DFT results

zinc blende Al0.75Sc0.25N with In on 12.5% of the cation sites, stress-free, one quasi-random Al30Sc12In6N48 cell by r²SCAN+rVV10 → volume per cation site 23.75 Å³
α-cristobalite SiO2(101) surface with 4.9 Si-H groups per nm², reaction Si-H* + MoCl5 → Si-MoCl4* + HCl, 1.63 nm² cell by HSE06-D3(BJ)//r²SCAN+rVV10 (remark: not checked against measurements) → reaction energy (from the separated reactants to the adsorbed products) -0.20 eV, reaction energy (from the separated reactants to the separated products) 0.09 eV, desorption energy of the gaseous product 0.30 eV
freestanding HfO2 membrane with (-111) faces and 8 cation layers, derived from the monoclinic P21/c polymorph, with 4 H2O taken up on each face per 44 Å² cell by r²SCAN+rVV10 (remark: the same calculation in HSE06 missed its lab check; some molecules are loosely bound and turn easily; sensitive to the arrangement of H; the k-mesh can miss a band edge) → ionisation energy (from the bulk band edge, mean of both faces) 5.48 eV
hydrogen-passivated Si(100)-2×1 surface with a single H on every dimer atom, Cl atom (bonded to Si of the surface) of reacted SOCl2 (split into ClOS (on Si) and Cl (on Si)), coverage 0.85 per nm² by HSE06 ΔSCF on r²SCAN+rVV10 geometries (remark: its lab check passed, but had no case like this; other products may be lower) → core-level Cl 2p3/2 binding energy (from the vacuum level of the adsorbate-free surface, calibrated to one measured line) 203.95 eV
third transition state in the aqueous cleavage of the Si-N bond of Si(NHSiH3)(NH2)2-NH2 (a cluster model of silicon nitride) by water, 3 further explicit waters, in pure water, associative path; at this point: H transfer by ωB97M-V/SMD//B3LYP-D4 → Si-N Wiberg bond order (bond to the leaving group) 0.38, intrinsic atomic orbital charge on the central Si 1.73 e, intrinsic atomic orbital charge on the leaving N -0.76 e
low-density amorphous InGaZnO4 (5.24 g/cm³), O atom (bonded to 4 In; 3.50 Å from the defect) at interstitial H (charge +1; as a hydroxyl; nearest metals Ga at 2.4 Å, In at 2.6 Å, Zn at 3.2 Å, Zn at 3.4 Å and Ga at 3.8 Å) by DFT (r2SCAN) (remark: such values missed their lab check; a learned potential made the glass; the structure isn't a minimum in HSE06) → quadrupole coupling C_Q of ¹⁷O 1.37 MHz, field-gradient asymmetry η 0.51
gas-phase EI fragmentation pathway SbH2(NCO) + e⁻ → SbH(NCO) + H⁺ + 2e⁻ by ωB97M-V//ωB97X-D3(BJ) (remark: not checked against measurements) → thermochemical threshold energy at 0 K 16.13 eV
bilayer of WSSe (Se-W-S from the bottom) on MoSSe (Se-Mo-S from the bottom) sliding from AbA BaB to AbA CbC stacking, sites lettered from the bottom, anions in capitals, strained to a common lattice by r²SCAN+rVV10 (remark: not checked against measurements) → lattice constant 3.236 Å, biaxial strain of the MoSSe (Se-Mo-S from the bottom) layer 0.02 %, magnitude of the electrostatic potential step across a lone MoSSe layer on this lattice 0.741 V, biaxial strain of the WSSe (Se-W-S from the bottom) layer -0.02 %, magnitude of the electrostatic potential step across a lone WSSe layer on this lattice 0.716 V, change in the electrostatic potential step (vacuum above minus below) 13.8 mV
gas-phase DEA process e⁻ + Sn(NH2) → Sn + NH2⁻ by PBE0-D3(BJ)//ωB97X-D3(BJ) (remark: not checked against measurements; an atom's spin-orbit lowering may be too small) → thermochemical threshold energy at 0 K 2.43 eV
amorphous In-Zn oxide (In:Zn = 1:2), In atom (bonded to 6 O; 3.99 Å from the defect) at an O vacancy (charge 0; the missing O was bonded to 3 In and 1 Zn; nearest metals In at 1.2 Å, Zn at 2.1 Å, In at 2.3 Å, In at 3.1 Å and In at 3.2 Å) by LAK on r²SCAN geometries (remark: such values missed their lab check, which had only other elements; a learned potential made the glass; the structure isn't a minimum in HSE06) → quadrupole coupling C_Q of ¹¹⁵In -188 MHz
cubic boron monoarsenide, interstitial Ta (Ta(i)), charge +1 by HSE06 (partly with r²SCAN force constants) + T-matrix (remark: not checked against measurements; from a small supercell, whose images affect the defect strongly) → resonant phonon-scattering frequency 2.3 THz
gas-phase reaction Ru(MeCp)(dmpd) + NH3 → Ru(MeCp)(NH2) + Hdmpd, dmpd: 2,4-dimethylpentadienyl by transition-state theory on CCSD(T)//PBE0-D3(BJ) (remark: not checked against measurements; the saddle lies below the separated products; the barrier from the reactants' complex may be much higher) → log10 of the rate per molecule in s⁻¹ under 100 Pa of the co-reactant (200 °C) -14.8, log10 of the rate per molecule in s⁻¹ under 100 Pa of the co-reactant (300 °C) -10.5, log10 of the rate per molecule in s⁻¹ under 100 Pa of the co-reactant (400 °C) -7.4